Simulation summary

r2SCAN gives low-density amorphous InGaZnO4 (5.53 g/cm³) with one O atom replaced by N (charge -1, as a nitride ion, with N bonded to Zn at 1.97 Å, Zn at 2.00 Å, In at 2.08 Å, In at 2.12 Å) (remark: a learned potential made the glass) a highest harmonic wavenumber of the defect's atoms, with the host held of 636 cm-1 and a Bader charge of that N of -1.50 e.

r2SCAN gives a substitutional fluorine impurity (F_O) in amorphous In-Ga-Zn-O of composition In:Ga:Zn = 2:1:1 (charge -1, as a fluoride ion, with two electrons trapped near it, with F bonded to Zn at 2.10 Å, In at 2.33 Å, Zn at 2.50 Å) (remark: a learned potential made the glass; in a larger cell the conduction band may take its electrons) a highest harmonic wavenumber of the defect's atoms, with the host held of 264 cm-1 and a Bader charge of that F of -0.82 e.

r2SCAN gives O at an interstitial site in amorphous In-Ga oxide (In:Ga = 3:1 at. ratio) (charge -2, as an oxide ion, with O bonded to Ga at 1.86 Å, Ga at 1.92 Å, In at 2.16 Å) (remark: a learned potential made the glass) a highest harmonic wavenumber of the defect's atoms, with the host held of 578 cm-1 and a Bader charge of that O of -1.31 e.

r2SCAN predicts that F on O's site in amorphous In-Ga-Zn oxide (In:Ga:Zn = 2:1:3) (charge -1, as a fluoride ion, with two electrons trapped near it, with F bonded to Zn at 2.01 Å, Zn at 2.12 Å, Zn at 2.23 Å, Zn at 2.29 Å) (remark: a learned potential made the glass; in a larger cell the conduction band may take its electrons) has a highest harmonic wavenumber of the defect's atoms, with the host held of 371 cm-1 and a Bader charge of that F of -0.82 e.

r2SCAN gives a substitutional fluorine impurity (F_O) in amorphous In-Ga-Zn-O of composition In:Ga:Zn = 2:2:1 (charge -1, as a fluoride ion, with two electrons trapped near it, with F bonded to In at 2.18 Å, In at 2.27 Å, In at 2.37 Å, Zn at 2.48 Å) (remark: a learned potential made the glass; in a larger cell the conduction band may take its electrons) a highest harmonic wavenumber of the defect's atoms, with the host held of 392 cm-1 and a Bader charge of that F of -0.81 e.

r2SCAN predicts that O-site N in amorphous In-Zn mixed oxide ([In]:[Zn] = 2:1) (defect charge -1, nitride anion with one Zn–N bond of 2.02 Å and three In–N bonds of 2.11, 2.12 and 2.14 Å) (remark: a learned potential made the glass; in a larger cell the conduction band may take its electrons) has a highest harmonic wavenumber of the defect's atoms, with the host held of 660 cm-1 and a Bader charge of that N of -1.55 e.

r2SCAN predicts that F at an interstitial site in amorphous Ga-Zn oxide (Ga:Zn = 1:1 at. ratio) (-1 charge state, F as fluoride coordinated to three Zn atoms at 1.97, 2.08 and 2.25 Å) (remark: a learned potential made the glass) has a highest harmonic wavenumber of the defect's atoms, with the host held of 437 cm-1 and a Bader charge of that F of -0.80 e.

r2SCAN predicts that a substitutional fluorine impurity (F_O) in amorphous In-Ga-Zn-O of composition In:Ga:Zn = 1:2:1 (charge state +1, fluoride ion, bond lengths F–Ga 1.88 Å and F–In 2.12 Å) (remark: a learned potential made the glass) has a highest harmonic wavenumber of the defect's atoms, with the host held of 451 cm-1 and a Bader charge of that F of -0.77 e.

r2SCAN predicts that N on O's site in amorphous Ga-Zn oxide (Ga:Zn = 1:2) (charge -1, as a nitride ion, with N bonded to Ga at 1.88 Å, Zn at 1.90 Å, Zn at 1.93 Å, Zn at 1.96 Å) (remark: a learned potential made the glass) has a highest harmonic wavenumber of the defect's atoms, with the host held of 681 cm-1 and a Bader charge of that N of -1.55 e.

r2SCAN predicts that a single H2O inserted into amorphous In-Ga-Zn oxide (10:1:1 cation ratio) as an intact molecule or an OH pair (charge 0, as two hydroxyls, with O bonded to In at 2.24 Å, In at 2.24 Å, In at 2.25 Å, and O bonded to Zn at 1.95 Å, In at 2.15 Å) (remark: a learned potential made the glass) has a highest harmonic wavenumber of the defect's atoms, with the host held of 3486 cm-1 and a mean Bader charge of that O of -1.27 e.

r2SCAN predicts that O-site F in amorphous Ga-Zn mixed oxide ([Ga]:[Zn] = 5:1) (charge -1, as a fluoride ion, with two electrons trapped near it, with F bonded to Ga at 1.98 Å, Zn at 2.04 Å, Ga at 2.14 Å) (remark: a learned potential made the glass) has a highest harmonic wavenumber of the defect's atoms, with the host held of 390 cm-1 and a Bader charge of that F of -0.80 e.

r2SCAN predicts that Cl at an interstitial site in amorphous Ga-Zn oxide (Ga:Zn = 2:1 at. ratio) (charge -1, as a chloride ion, with Cl bonded to Ga at 2.36 Å) (remark: a learned potential made the glass) has a highest harmonic wavenumber of the defect's atoms, with the host held of 234 cm-1 and a Bader charge of that Cl of -0.69 e.